DFT results

harmonic transition-state theory on RPBE//rev-vdW-DF2 gives SiIN(CH3)2(a) → N(CH3)2(a) + SiI(a) at the Si-terminated NbSi2(10-12) surface a log10 of the forward rate constant in s⁻¹ (200 °C) of 10.3, a log10 of the forward rate constant in s⁻¹ (300 °C) of 10.9 and a log10 of the forward rate constant in s⁻¹ (400 °C) of 11.3.

ωB97X-D3(BJ) gives gaseous SiH2(NMe3) (name: dihydrido(trimethylamine)silicon) a zero-point energy of 3.814 eV.